At the DFT (PBEsol) level, FeCoSi2 in C2/m shows a mean atomic volume of 10 Å³ per atom.